compound	symmetry	case	theory	remark	result
CuBC₄N₄	P4̄3m	-1.5% uniaxial strain along [001]	MACE-MPA-0 (machine-learned potential)	-	E(ε) − E(0) 0.084 meV per atom; uniaxial stress (tension positive) -0.115 GPa
ordered In₀.₅Al₀.₅N	R3̄m	-0.8% biaxial strain in the (11-20) plane	PBEsol	-	E(ε) − E(0) 2.156 meV per atom; mean in-plane stress (negative in compression) -3.891 GPa
ordered Mg₀.₄Cd₀.₆S₀.₆Se₀.₄	R3m	-1.5% biaxial strain in the (0001) plane	OFR2	-	E(ε) − E(0) 4.123 meV per atom; mean in-plane stress (negative in compression) -1.429 GPa
Ag₂CdI₄	I4̄2m	-1.2% biaxial strain in the (100) plane	r2SCAN	-	E(ε) − E(0) 0.528 meV per atom; mean in-plane stress (negative in compression) -0.187 GPa
MoSi2-type Ti2Pd	I4/mmm	-0.75% uniaxial strain along [100]	PET-OMAD-S (machine-learned potential)	-	E(ε) − E(0) 0.204 meV per atom; uniaxial stress (tension positive) -0.607 GPa
Sc₂O₂Se	P3̄m1	-3% uniaxial strain along [0001], other dimensions held	rVV10	-	E(ε) − E(0) 9.826 meV per atom; uniaxial stress (tension positive) -7.129 GPa
Cs₂PoBrCl₅	I4mm	+3% biaxial strain in the (100) plane, other dimensions held	PBEsol	-	E(ε) − E(0) 4.035 meV per atom; mean in-plane stress (negative in compression) 0.584 GPa
Lu2InSn3O6	C2/m	-3% biaxial strain in the (010) plane	PBEsol	doubtful	E(ε) − E(0) 21.24 meV per atom
BaSr₂ZrAl₂O₉	P3̄m1	+1% biaxial strain in the (0001) plane, other dimensions held	PET-OMat-S (machine-learned potential)	-	E(ε) − E(0) 2.580 meV per atom; mean in-plane stress (negative in compression) 3.197 GPa
ordered In₀.₂₅Ga₀.₇₅P₀.₇₅Sb₀.₂₅	P3m1	+1.6% biaxial strain in the (11-20) plane	PET-OMat-S (machine-learned potential)	-	E(ε) − E(0) 4.772 meV per atom; mean in-plane stress (negative in compression) 1.916 GPa
Cs₄TlBr₅	I4	+1% biaxial strain in the (001) plane, other dimensions held	MACE-MPA-0 (machine-learned potential)	-	E(ε) − E(0) 0.753 meV per atom; mean in-plane stress (negative in compression) 0.242 GPa
SnSi₂	I4₁/amd	+1.6% biaxial strain in the (110) plane	r2SCAN	-	E(ε) − E(0) 5.013 meV per atom; mean in-plane stress (negative in compression) 2.004 GPa